Computed values

At the HSE06 on r2SCAN geometries level, InGaZnO4 (R3m) with Sn on 25% of the Ga sites (3.1×10²¹ cm⁻³) (crystal with Ga and Zn in separate layers, periodic array of neutral dopants, at the undoped r2SCAN lattice, no spin-orbit coupling) (remark: not checked against measurements) shows a Fermi energy referenced to the CBM (RBA, dopant-free host, same electron density) of 2.006 eV and a rigid-band density of states at the Fermi level of the undoped host at the same electron concentration of 3.2e+21 per eV per cm³. According to HSE06 on r2SCAN geometries, Si₃Ge (P-4m2) containing 1.5×10²¹ As atoms/cm³ in place of 12.5% of the Ge atoms (neutral dopants arranged periodically in an ordered alloy, fixed undoped r2SCAN cell, without spin-orbit interaction) (remark: not checked against measurements; the sampled k-points may miss some valleys) has a height of the Fermi level above the conduction band bottom of 0.625 eV. According to r2SCAN, Ge-substituted R3m InGaZnO₄ (In-site fraction 6.25%, dopant density 7.7×10²⁰ cm⁻³) (Ga and Zn ordered into separate layers, periodic impurities in the neutral charge state, lattice vectors from r2SCAN before doping, SOC off) (remark: not checked against measurements) has a Fermi level position above the CBM (pristine host, same electron density, compensating jellium) of 1.003 eV. According to HSE06 on r2SCAN geometries, ZnO (space group P63mc) doped with 1.2×10²¹ cm⁻³ Si (2.78% of the Zn sublattice) (neutral dopants arranged periodically, fixed undoped r2SCAN cell, without spin-orbit interaction) (remark: not checked against measurements) has a Fermi energy referenced to the CBM (RBA, dopant-free host, same electron density) of 1.663 eV and a rigid-band density of states at the Fermi level of the undoped host at the same electron concentration of 2.9e+21 per eV per cm³.